Simulation summary

* Nb3WO8 (space group Pm-3m): HSE06 theoretical E_g 0.00 eV
* La₃Y₂LuSb₃Bi₃ (space group Cm): optB88-vdW theoretical E_g 0.00 eV